Computed values

Task: estimate the r2SCAN result for a titanium interstitial defect in monoclinic hafnium oxide (charge state +2) (remark: the ground state's spin is unsure).
Answer: mean Bader charge per atom for 2 O atoms lying 1.9 Å from the defect center -1.31 e, mean Bader charge per atom for 2 O atoms lying 2.0 Å from the defect center -1.32 e, mean Bader charge per atom for 2 O atoms lying 2.5 Å from the defect center -1.38 e, mean Bader charge per atom for 2 Hf atoms lying 2.5 Å from the defect center 2.46 e, mean Bader charge per atom for 2 Hf atoms lying 3.0 Å from the defect center 2.64 e and mean Bader charge per atom for 2 O atoms lying 3.1 Å from the defect center -1.36 e